Within PBE, orthorhombic AuAg₉In₂ in Cmmm, orthorhombic ((001) plane strained biaxially by +2.4%) is found to have a cell volume per atom of 18.7 A^3/atom.
Within MACE-MPA-0 (machine-learned potential), cubic Ge₂Ta₂O₇ in Fd3̄m, cubic is found to have a cell volume per atom of 13.2 A^3/atom.